[ωB97M-V//r2SCAN+rVV10] α-cristobalite SiO2(101) terminated by 4.9 non-geminal single silanol groups per nm², reaction O-Hf(NEtMe)3* + H2Se → O-Hf(NEtMe)2(SeH)* + HNEtMe (co-reactant's ligand exchange; following O-H* + Hf(NEtMe)4 → O-Hf(NEtMe)3* + HNEtMe; the grafted Hf is bonded to one O and one OH of the surface), 1.63 nm² cell (remark: not checked against measurements): adsorption energy before reaction (negative if bound) = -0.45 eV, reaction energy ΔE, separated reactants → separated products, at the most favorable site found = -0.53 eV
[r2SCAN+rVV10] Cl-passivated Ge(110), reaction H(g) + Cl* → HCl(g) (abstraction by a radical) at a surface Ge atom, 1.36 nm² cell (remark: not checked against measurements; includes the strain of a crowded layer): adsorption energy before reaction (negative if bound) = -0.11 eV, energy change on going from the separated reactants to the separated products = -1.42 eV, energy of the adsorbed products relative to the separated reactants, before desorption = -1.73 eV, desorption energy of the gaseous product = 0.31 eV